| formula | space group | functional | remark | result | measured |
|---|---|---|---|---|---|
| Sc3GaN | Pm-3m | r2SCAN | - | W_adh with Mg(0001) (DFT, r²SCAN) 1.31 J/m^2; ratio of work of adhesion to work of cohesion for the interface with Mg(0001) (DFT-r2SCAN) 1.075 | - |
| Al(111) on a CuS(0001) substrate | - | r²SCAN+rVV10 | - | W_sep 1.46 J/m^2; minimum distance across the interface d_min 2.41 angstrom | - |
| Ga₄SnO₈ | C2/m, monoclinic | an estimate of the branch point (r²SCAN) | - | E_BP − E_VBM 3.09 eV | - |
| Ge₀.₈₇₅Si₀.₁₂₅/Ge₀.₄₀₆₂₅Si₀.₅₉₃₇₅ heterostructure grown on Ge(001) | - | HSE06 + spin-orbit coupling | - | conduction-band offset (Ge0.40625Si0.59375 minus Ge0.875Si0.125) -0.449 eV; valence-band offset (Ge0.875Si0.125 minus Ge0.40625Si0.59375) 0.251 eV; theoretical band gap of Ge0.875Si0.125 0.811 eV; theoretical band gap of Ge0.40625Si0.59375 0.614 eV | - |
| tetragonal ZrO₂(101) on a CaZnF₄(112) substrate, fit 2 | - | r²SCAN+rVV10 | - | W_sep 2.06 J/m^2; minimum distance across the interface d_min 1.91 angstrom; dipole potential step across the interface -0.456 eV | - |
| Ag(001)/Hf-ended SrHfO₃(010) | - | r²SCAN+rVV10 | - | metal–substrate distance 2.34 angstrom | - |
| TiSe₂(0001) on an AlN(0001)A substrate | - | r²SCAN+rVV10 | this method failed a lab check: work of separation | W_sep 1.28 J/m^2 | - |
| Pb(111)/Li₂SiO₃(100) | - | r²SCAN+rVV10 with HSE06 band edges | - | Schottky barrier Φ_n 3.83 eV | - |
| HoS(100) on a bcc W(110) substrate | - | r²SCAN+rVV10 | - | W_sep 2.13 J/m^2; minimum distance across the interface d_min 2.85 angstrom; CPD -2.51 eV | - |
| hexagonal NbN(101̄0) on a LaVO₄(011) substrate | - | r²SCAN+rVV10 | this method failed a lab check: work of separation | W_sep 0.588 J/m^2 | - |
| W₂C(010) on a Ru(0001) substrate | - | r²SCAN+rVV10 | - | W_sep 5.40 J/m^2; minimum distance across the interface d_min 2.07 angstrom; CPD -0.398 eV | - |
| interface between a-La₀.₉Ca₀.₁O₁.₄₅ and 4H-SiC | - | r2SCAN | a learned potential made the glass | density of the dielectric 5.60 g/cm^3; optical permittivity of the dielectric 4.00 | - |
| R-3m RbNdSe2(10-14) on P4mm BaTiO3(100) | - | r²SCAN+rVV10 with HSE06 band edges | 4f levels left out | valence-band offset (RbNdSe₂ minus BaTiO₃) 2.32 eV; conduction-band offset (RbNdSe₂ minus BaTiO₃) 1.55 eV | - |
| P63/mmc NiSb(10-10) on P63/mmc BN(0001) | - | r²SCAN+rVV10 | this method failed a lab check: work of separation | W_sep 0.296 J/m^2 | - |
| Ta₂Si(101) on a Ca₃SnO(110) substrate | - | r²SCAN+rVV10 | - | minimum distance across the interface d_min 2.88 angstrom; dipole potential step across the interface 1.94 eV | - |
| δ-NbN(100) on a Ca₄Sb₂O(001) substrate | - | r²SCAN+rVV10 | this method failed a lab check: work of separation | W_sep 0.990 J/m^2 | - |
| Sn(100)/rutile-type SiO₂(100) | - | r²SCAN+rVV10 | - | metal–substrate distance 3.22 angstrom | - |
| 2D heterostructure MoSTe/PtSSe | - | r²SCAN+rVV10 | - | interlayer adhesion energy 16.1 meV Å⁻²; d_int 3.71 angstrom; interlayer dipole step -0.139 eV | - |
| magnesium peroxide (MgO₂) | Pa3̄, cubic | r2SCAN | - | volumetric mass density 3.31 g/cm^3; E_compound − E_competing phases 121 meV atom⁻¹; E_coh per atom 4.33 eV per atom | density 3.3 g/cm³, cohesive energy 303.6 kcal/mol (single crystal, atomization enthalpy at 298.15 K) |
| hexagonal CdSe(101̄0) on a SrCaSi(001) substrate | - | r²SCAN+rVV10 | - | W_sep 1.16 J/m^2; minimum distance across the interface d_min 2.50 angstrom; dipole potential step across the interface 1.88 eV | - |
| Au(111)/quartz-type SiO₂(0001) | - | r²SCAN+rVV10 | - | metal–substrate distance 3.17 angstrom | - |
| Mn₄Fe₃Al | Immm, orthorhombic | r2SCAN | - | shear modulus G 71 GPa; Young's modulus E 175 GPa | - |
| In(110) on an AlTaO₄(010) substrate | - | r²SCAN+rVV10 | this method failed a lab check: work of separation | W_sep 0.564 J/m^2 | - |
| LuMg(100) deposited on SrIn₂P₂(101̄0) | - | r²SCAN+rVV10 with HSE06 band edges | this method failed a lab check: a barrier's change between two metals on one substrate | Schottky barrier Φ_n 0.929 eV; Schottky barrier Φ_p 0.0735 eV | - |